Computed values

At the DFT (PBEsol) level, a Te_At center (22-fold site) in BaH2At in Cm (on 1 of 8 sublattice sites) shows an average of the 22 shortest interatomic distances from the doping site of 3.822 Å and a lattice volume change on a per-atom basis of -5.391 %.